First-principles data

According to PBEsol, VRhCoIr (Pmmm) has a density of 13.45 g/cm³, a mean distance to the nearest neighbour of 2.587 Å, a lattice constant a of 3.600 Å, a lattice constant b of 3.718 Å, a lattice constant c of 3.737 Å and a mean distance from the Ir site to its 12 nearest neighbours of 2.606 Å.